crystal; case; functional; remark; result
thermal ALD of RuAl on Al-terminated RuAl(100) from Ru(EtCp)2, then Al(CH3)3; doses: 10 Pa for 2 s then 100 Pa for 10 s, with 5 s purges; a mean-field microkinetic model on optB88-vdW//rev-vdW-DF2 (worse than guessing on published processes); "this model missed its lab check; depends on steps whose barriers are unknown; the model has no sink for the precursor's carbon, so any that stays limits growth; no growth of RuAl, with solid C favoured; that may be false, as this functional puts deposition too far uphill"; "net growth per cycle of aluminum at a deposition temperature of 100 °C 0.00 atoms/nm²; net growth per cycle of ruthenium at a deposition temperature of 100 °C 0.00 atoms/nm²"
thermal ALD of CuAl2 on Al-terminated θ-CuAl2(001) from Cu(P(CH3)3)(acac), then Al(CH3)3; doses: 10 Pa for 2 s then 100 Pa for 10 s, with 5 s purges, acac: acetylacetonate; a mean-field microkinetic model on r2SCAN+rVV10//rev-vdW-DF2 (worse than guessing on published processes); "this model missed its lab check; the precursor already loosens a ligand as it lands; the model has no sink for the precursor's carbon, so any that stays limits growth; saturation is unsure, as dense layers rebuild the surface; no growth of CuAl2, with solid Al2O3 favoured; that may be false, as this functional puts deposition too far uphill"; "net growth per cycle of aluminum at a deposition temperature of 100 °C 0.00 atoms/nm²; net growth per cycle of copper at a deposition temperature of 100 °C 0.00 atoms/nm²"
thermal ALD of Al3Sc on Al/Sc-terminated Al3Sc(111) from Sc(Me-amd)Cp2, then Al(CH3)2Cl, then H2; doses: 10 Pa for 2 s then 100 Pa for 10 s then 100 Pa for 10 s, with 5 s purges, Me-amd: N,N'-dimethylacetamidinate; a mean-field microkinetic model on optB88-vdW//rev-vdW-DF2 (worse than guessing on published processes); "this model missed its lab check; the model has no sink for the precursor's carbon, so any that stays limits growth; saturation is unsure, as dense layers rebuild the surface; no growth of Al3Sc, with solid AlN favoured; that may be false, as this functional puts deposition too far uphill"; "net growth per cycle of aluminum at a deposition temperature of 200 °C 0.00 atoms/nm²; net growth per cycle of scandium at a deposition temperature of 200 °C 0.00 atoms/nm²"
thermal ALD of TiAl on Al-terminated γ-TiAl(110) from Ti(CH3CH(CH3)O)4, then Al(CH3)3; doses: 10 Pa for 2 s then 100 Pa for 10 s, with 5 s purges; a mean-field microkinetic model on RPBE//rev-vdW-DF2 (worse than guessing on published processes); "this model missed its lab check; the model has no sink for the precursor's carbon, so any that stays limits growth; saturation is unsure, as dense layers rebuild the surface; no growth of TiAl, with solid TiC favoured; that may be false, as this functional puts deposition too far uphill"; "net growth per cycle of aluminum at a deposition temperature of 100 °C 0.00 atoms/nm²; net growth per cycle of titanium at a deposition temperature of 100 °C 0.00 atoms/nm²"
thermal ALD of Al3Ta on Al-terminated Al3Ta(110) from Ta((CH3)3CN)(N(CH3)2)3, then AlH3(N(CH3)3); doses: 10 Pa for 2 s then 100 Pa for 10 s, with 5 s purges; a mean-field microkinetic model on optB88-vdW//rev-vdW-DF2 (worse than guessing on published processes); "this model missed its lab check; growth from the precursor alone may be false; the model has no sink for the precursor's carbon, so any that stays limits growth; some by-products' volatility is assumed; saturation is unsure, as dense layers rebuild the surface; the cycles deposit an excess of the co-reactant's metal, off the film's composition; the co-reactant alone keeps depositing its own metal"; "net growth per cycle of aluminum at a deposition temperature of 400 °C 300000 atoms/nm²; net growth per cycle of tantalum at a deposition temperature of 400 °C 3.0 atoms/nm²"
thermal ALD of Al₃Ti on Al-terminated Al₃Ti(110) using TiF₄ and then Al(C₂H₅)₃; doses: 10 Pa for 2 s then 100 Pa for 10 s, with 5 s purges; a mean-field microkinetic model on r2SCAN+rVV10//rev-vdW-DF2 (worse than guessing on published processes); "this model missed its lab check; saturation is unsure, as dense layers rebuild the surface; no growth of Al3Ti, with solid TiC favoured; that may be false, as this functional puts deposition too far uphill; not yet steady"; "net growth per cycle of aluminum at a deposition temperature of 100 °C 0.029 atoms/nm²; net growth per cycle of titanium at a deposition temperature of 100 °C 0.017 atoms/nm²"
thermal ALD of CoAl on Al/Co-terminated CoAl(110) from Co(EtCp)2, then AlI3, then H2; doses: 10 Pa for 2 s then 100 Pa for 10 s then 100 Pa for 10 s, with 5 s purges; a mean-field microkinetic model on optB88-vdW//rev-vdW-DF2 (worse than guessing on published processes); "this model missed its lab check; the model has no sink for the precursor's carbon, so any that stays limits growth; no growth of CoAl; that may be false, as this functional puts deposition too far uphill; not yet steady"; "net growth per cycle of aluminum at a deposition temperature of 100 °C 0.00 atoms/nm²; net growth per cycle of cobalt at a deposition temperature of 100 °C 0.00 atoms/nm²"
thermal ALD of NiAl on Al/Ni-terminated NiAl(110) from NiCp(NO), then AlI3, then H2; doses: 10 Pa for 2 s then 100 Pa for 10 s then 100 Pa for 10 s, with 5 s purges; a mean-field microkinetic model on rev-vdW-DF2 (worse than guessing on published processes); "this model missed its lab check; the model has no sink for the precursor's carbon, so any that stays limits growth; saturation is unsure, as dense layers rebuild the surface; no growth of NiAl, with solid AlN favoured; that may be false, as this functional puts deposition too far uphill"; "net growth per cycle of aluminum at a deposition temperature of 100 °C 0.00 atoms/nm²; net growth per cycle of nickel at a deposition temperature of 100 °C 0.00 atoms/nm²; net growth per cycle of aluminum at a deposition temperature of 200 °C 0.00 atoms/nm²; net growth per cycle of nickel at a deposition temperature of 200 °C 0.00 atoms/nm²"
thermal ALD of IrAl on Al/Ir-terminated IrAl(110) from Ir(acac)3, then Al(CH3)3, then H2; doses: 10 Pa for 2 s then 100 Pa for 10 s then 100 Pa for 10 s, with 5 s purges, acac: acetylacetonate; a mean-field microkinetic model on rev-vdW-DF2 (worse than guessing on published processes); "this model missed its lab check; the model has no sink for the precursor's carbon, so any that stays limits growth; the cycles deposit an excess of the co-reactant's metal, with solid Al4C3 favoured; the co-reactant alone keeps depositing its own metal"; "net growth per cycle of aluminum at a deposition temperature of 300 °C 2.8 atoms/nm²; net growth per cycle of iridium at a deposition temperature of 300 °C 0.024 atoms/nm²; net growth per cycle of aluminum at a deposition temperature of 400 °C 84 atoms/nm²; net growth per cycle of iridium at a deposition temperature of 400 °C 0.00 atoms/nm²"
thermal ALD of RhAl on Al/Rh-terminated RhAl(110) from Rh(Me-amd)(CO)2, then AlH3(N(CH3)3); doses: 10 Pa for 2 s then 100 Pa for 10 s, with 5 s purges, Me-amd: N,N'-dimethylacetamidinate; a mean-field microkinetic model on r2SCAN+rVV10//rev-vdW-DF2 (worse than guessing on published processes); "this model missed its lab check; growth from the precursor alone may be false; the precursor already loosens a ligand as it lands; the model has no sink for the precursor's carbon, so any that stays limits growth; unlimited, CVD-like growth from an endless supply of gas, off the film's composition, with solid C favoured"; "net growth per cycle of aluminum at a deposition temperature of 100 °C 0.036 atoms/nm²; net growth per cycle of rhodium at a deposition temperature of 100 °C 0.84 atoms/nm²; net growth per cycle of aluminum at a deposition temperature of 200 °C 56 atoms/nm²; net growth per cycle of rhodium at a deposition temperature of 200 °C 360 atoms/nm²"